Simulation summary

optB86b-vdW predicts that H2O [Cmc21] has a crystallographic density Dx of 1.01 g/cm^3 and an energy relative to competing phases of -322 meV atom⁻¹. In the lab, it shows a density of 0.92 g/cm³ (ice XI (orthorhombic)).